Calculated properties

Within optPBE-vdW, Nb2Ni (C2/m, No. 12) is found to have a density of states within about 0.4 eV of the Fermi energy of 0.901 states/eV per atom.